Calculated properties

a-HfO2 (6.7 OH/nm²), Hf atom (in C6H17HfN2O; bonded to O and 2 N, and to 3 O of the surface) of the adsorbed product of the step O-Hf(NEtMe)3* + H2O → O-Hf(NEtMe)2(OH)* + HNEtMe (earlier: Hf(NEtMe)4 binds at O-H and loses NEtMe as HNEtMe), areal coverage of 0.84 per square nanometer | PBEsol ΔSCF on r2SCAN+rVV10 geometries (remark: its lab check passed, but had no case like this; one small patch, and a learned potential made the glass; the product may have lower forms; less sure for a transition metal in a compound) | XPS chemical shift of Hf 4f7/2 from the substrate component: -0.61 eV